monoclinic Ir2ZrSSe5 (Cm, No. 8), pressure: 4.5 GPa by optB86b-vdW → N(E) within ~0.2 eV of EF 0.463 states/eV per atom
orthorhombic RhNiMg4 (Cmmm, No. 65) by r2SCAN-L → N(E) within ~0.2 eV of EF 0.403 states/eV per atom
monoclinic ordered Zr0.75Ti0.25Si (Pm, No. 6) by r2SCAN+SOC → N(E) within ~0.2 eV of EF 0.256 states/eV per atom
ZrPd2In (Fm-3m) by DFT-LDA → N(E) within ~0.2 eV of EF 0.665 states/eV per atom, average vF 3.920 10⁵ m/s
IrSb2 (Fm-3m) by r2SCAN+rVV10 → N(E) within ~0.2 eV of EF 0.449 states/eV per atom, average vF 7.262 10⁵ m/s, isotropically averaged Drude plasma energy 5.657 eV, direction-averaged ρλ 12.73 10⁻¹⁶ Ω m²
orthorhombic Ag2MoWTa4 (Amm2, No. 38), at the lattice parameters of Ta4WMoRu2 by AM05 → N(E) within ~0.2 eV of EF 0.758 states/eV per atom
Pt3SeS3Te2 (P3m1), -2.4% biaxial strain in the (0001) plane by HSE06+D3(BJ) (remark: doubtful: it relaxed to a cell whose proportions differ from the given one's by over 8%) → N(E) within ~0.2 eV of EF 0.199 states/eV per atom, total energy per atom referenced to zero strain 15.12 meV per atom, average in-plane normal stress (+ tensile, − compressive) -5.307 GPa
cubic SnNiRhCd (F-43m, No. 216) by DFT (PBEsol) → N(E) within ~0.2 eV of EF 0.657 states/eV per atom, average vF 5.152 10⁵ m/s
Sr3PdAl3Ge2 (P-62m), on the lattice of Ca3PdAl3Ge2 by DFT (PBEsol) (remark: doubtful) → N(E) within ~0.2 eV of EF 0.395 states/eV per atom
L12-ordered CuAu3, strained +1.2% in shear between [110] and [001] by MS1 (remark: doubtful: the k-mesh, or the interpolation on it, may be too coarse) → N(E) within ~0.2 eV of EF 0.297 states/eV per atom, average vF 8.176 10⁵ m/s
cubic CuMn3 (Pm-3m, No. 221) by optB86b-vdW → N(E) within ~0.2 eV of EF 1.545 states/eV per atom, average vF 2.287 10⁵ m/s, spin polarisation in the vicinity of the Fermi level 37.25 %, maximum local spin moment 0.469 μ_B
AuNi3 (Pm-3m), on the lattice of AuCu3 by r2SCAN+SOC → N(E) within ~0.2 eV of EF 1.432 states/eV per atom, maximum local spin moment 0.734 μ_B, maximum on-site orbital magnetic moment (absolute value) 0.050 μ_B